First-principles data

Formula; Case; Theory; Remark; Segregation energy relative to the same defect in bulk CuAl2 (negative = favourable) [eV]
diffusion of the interstitial H along the coincidence interface of Al-terminated θ-CuAl2(001) with Ta-terminated WC-type TaN(0001); matched at 3:15 surface cells, rotated by 15°, TaN strained by 0.1% and -3.7%; RPBE; "the same calculation in r2SCAN missed its lab check; an idealized interface"; -0.29